As1 Nd1 O1 Zn1 [P4/nmm] | r2SCAN meta-GGA | avg. Bader charge (Nd) 2.09 e | avg. Bader charge (Zn) 0.52 e | avg. Bader charge (As) -1.22 e | avg. Bader charge (O) -1.39 e
Al3 Ni1 Rh4 [P4/mmm] | r2SCAN meta-GGA | avg. Bader charge (Ni) 0.23 e | avg. Bader charge (Rh) -1.61 e | avg. Bader charge (Al) 2.07 e